Computed values

PBEsol ΔSCF on r2SCAN+rVV10 geometries gives a Hf atom (in C16H41HfN4; bonded to 4 N, and to O of the surface) of reacted Hf(NEt2)4 (turned into C16H41HfN4 (with H from the slab, on O)) on amorphous SiO2 bearing 4.1 OH groups per square nanometer (coverage 0.34 per nm²) (remark: not checked against measurements; one small patch, and a learned potential made the glass; the surface is metastable, as it has a lower form; other products may be lower; less sure for a transition metal in a compound) a core-level Hf 4f7/2 binding-energy shift (relative to Hf bonded to 4 N in gaseous Hf(NEt2)4) of 0.52 eV.
r2SCAN ΔSCF on r2SCAN+rVV10 geometries gives a surface Hf atom (bonded to 6 O, and to N of the adsorbate; 1.2 Å below the adsorbate-free surface's top heavy atom) beside reacted SiMe3(NHSiMe3) (split into C3H9Si (on O) and C3H10NSi (on Hf)) on pristine (-111) facet of m-HfO2 (coverage 0.76 per nm²) (remark: its lab check passed, but had no case like this; other products may be lower; less sure for a transition metal in a compound) a Hf 4f7/2 CLS relative to the substrate component of -0.32 eV, an initial-state contribution to the Hf 4f7/2 core-level shift relative to the substrate peak of -0.34 eV and a final-state (screening) contribution to the Hf 4f7/2 binding energy shift from the substrate line of 0.02 eV.
HSE06 ΔSCF on r2SCAN+rVV10 geometries predicts that a Hf atom (in H6HfN3; bonded to 3 N, and to 3 N of the surface) of the adsorbed product of the step N-HfCl(NH2)2* + NH3 → N-Hf(NH2)3* + HCl (earlier: HfCl4 binds at N-H and loses Cl as HCl, then NH3 replaces the grafted group's Cl with NH2, releasing HCl (twice)) on (0001) surface of β-Si3N4 with NH2 and NH coverages of 6.0 and 6.0 nm⁻² (coverage 0.67 per nm²) (remark: not checked against measurements; the product may have lower forms; less sure for a transition metal in a compound) has a ΔE_B(Hf 4f7/2) relative to Hf bound to 4 Cl in HfCl4(g) of -5.14 eV.